Computed values

formula; system; method; remark; long-range migration barrier from the deepest site (charge +1) [eV]
H interstitial in amorphous In-Ti-O (In:Ti = 5:1); model 4 (155 atoms/cell); DD-PBE0; "a learned potential made the glass; the activation energy is too high, to judge by measurements on In-Ga-Zn oxides"; 1.10